{"compound": "rhombohedral Pb-Sn compound PbSn", "space_group": "R-3m, No. 166", "system": "uniaxially strained by -3% along [1-100]", "method": "r2SCAN+SOC", "mean density of states in a window of roughly ±0.2 eV centred on EF [states/eV per atom]": 0.141}